DFT results

Crystal	Symmetry	System	Functional	Remark	Result
Sc2LaAlO6	R3	-	PBE	doubtful	hole effective mass (harmonic mean over directions) 2.250 mₑ
KLiNb2O6	R3	-	PBEsol	-	volume per atom 12 Å^3/atom
InGaPSb	Pmm2	-2.4% biaxial strain in the (001) plane	PBEsol	-	strain energy Es 8.949 meV/atom; ⟨σ∥⟩ (tension positive) -2.213 GPa
MgSc2GeO6	P2_1/c	at 10 GPa	r²SCAN	-	static εr 18